{"compound": "free-standing (111) slab of polar orthorhombic (Pca21) ZrO₂ with 5 cation layers", "system": "c is the polar axis, positive surface N-doped and negative surface F-doped, each on 1 of its O sites per 46 Å² cell", "method": "r²SCAN+rVV10", "remark": "not checked against measurements", "mean bond length of N bound to 4 cations (inside the film) [Å]": 2.14, "mean Bader charge of N bound to 4 cations (inside the film) [e]": -1.64}
{"compound": "CH3CHO adsorbed on Mo(110)", "method": "rev-vdW-DF2", "remark": "this method missed its lab check on binding energies", "free energy of adsorption with harmonic vibrational contributions at 200 °C and 10 Pa [eV]": -0.81, "free energy of adsorption with harmonic vibrational contributions at 300 °C and 10 Pa [eV]": -0.54, "free energy of adsorption with harmonic vibrational contributions at 400 °C and 10 Pa [eV]": -0.27}